a 3-atom Ru cluster on Si(111), with one CH3 on each top Si atom, lowest heaped or upright form by r²SCAN+rVV10 -> r$_{min}$(Ru-Ru) within the cluster 2.32 angstrom, d$_{min}$(H_surf) 2.16 angstrom, cluster net charge from Bader analysis 0.03 e, μ$_{spin}$(cluster), Hirshfeld 7.8 μB, E$_{adh}$ (vs. isolated cluster at its as-adsorbed geometry, positive if bound) 0.94 eV
AlPt (P2$_1$3, #198), Al_Pt–V_Pt defect complex by r2SCAN (remark: not checked against measurements) -> migration volume 5.8 Å3, Vineyard prefactor 17 THz, magnitude of the unstable-mode frequency at the saddle point 2.6 THz
Si$_4$O$_5$N$_2$ (amorphous), one triplet O2 molecule, site of lowest insertion energy in one supercell, nearest atom of the unperturbed glass 2.67 Å from its center, tightest contact O–O 2.77 Å by rev-vdW-DF2 on r²SCAN+rVV10 geometries (remark: not checked against measurements; a learned potential made the glass; the search can miss sites where the gas takes an electron or reacts) -> energy of solution from the gas phase (negative if energetically favourable) -0.12 eV
m-HfO$_2$, pair made of H at an interstitial site and substitutional C on the O site, at the O site with 3 Hf neighbors (average distance 2.08 Å), spin moment 0 μB in the +1 charge state and 1 μB in the 0 charge state by r2SCAN (remark: it has rearranged away from the named sites; a lower electronic state was found; one charge is never the lowest (negative U); the carrier changes its orbital on the way; one vibration describes it poorly; from an extrapolated curve; such barriers missed their lab check, and real ones can be far lower) -> classical thermal barrier for electron capture from the 1D configuration-coordinate model, starting charge state +1 0.20 eV, Marcus activation energy for electron capture by the defect in charge state +1 0.00 eV
gas-phase dissociative ionization e⁻ + MoO2(Me-amd) → MoO2⁺ + Me-amd + 2 e⁻, Me-amd: N,N'-dimethylacetamidinato by PBE0-D3(BJ)//ωB97X-D3(BJ) (remark: not checked against measurements) -> 0 K thermochemical limit for the reaction 13.71 eV
reactant complex of the gas-phase reaction Zr(N(CH3)2)4 + HOSiH2OSiH2OH → Zr(OSiH2OSiH2OH)(N(CH3)2)3 + HN(CH3)2, singlet; second reactant: a molecular model of a pair of neighbouring silanols; surface modeled: silica by r²SCAN-D4//ωB97X-D3(BJ) (remark: not checked against measurements) -> enthalpy at 298 K with respect to the infinitely separated reactants -75.6 kJ mol⁻¹
N_O-H complex near the a-HfO$_2$/a-InGa$_3$Zn$_2$O$_8$ interface, in the amorphous InGa$_3$Zn$_2$O$_8$, 6.4 Å away from interface 1 by r2SCAN (remark: one site in one model; the passivant doesn't stay bonded at the defect; not checked against measurements) -> E$_{bind}$ of H (isolated-atom reference, positive = stable against loss of the atom), same charge 0 with and without the atom 4.66 eV, detachment energy of hydrogen as a free atom when the Fermi level lies at midgap of amorphous InGa$_3$Zn$_2$O$_8$ 4.66 eV, E$_{bind}$ of H (isolated-atom reference, positive = stable against loss of the atom), E$_F$ at the amorphous InGa$_3$Zn$_2$O$_8$ CBM 3.93 eV
a-InGaZnO$_4$ obtained at a quenching rate of 3 K ps⁻¹, O atom (bonded to 1 In, 1 Ga and 2 Zn; 3.68 Å from the defect) at an O vacancy (charge +2; the missing O was bonded to 1 In, 1 Ga and 2 Zn; nearest metals Zn at 1.8 Å, Zn at 1.8 Å, Ga at 2.7 Å, In at 3.0 Å and Zn at 3.0 Å) by r2SCAN (remark: not checked against measurements; a learned potential made the glass; includes a lasting rearrangement of the glass; without the cell's charged background, about 0.2 eV higher per unit of positive charge; with the core hole its sign may differ) -> initial-state O 1s binding energy relative to the average for oxygen in the defect-free film 0.55 eV, O 1s binding energy shift in the initial-state approximation, relative to the same atom without the defect 0.16 eV